First-principles data

We ran DFT (r2SCAN) on Sc$_{2}$CrGa$_{3}$ intermetallic (P6$_{3}$/mmc) and found that its net magnetization is 0.52 μB per atom.
When Fr$_{2}$WF$_{7}$ (francium tungsten fluoride) (C2/c) is calculated with r2SCAN+U, the formation enthalpy is -2.97 eV atom⁻¹.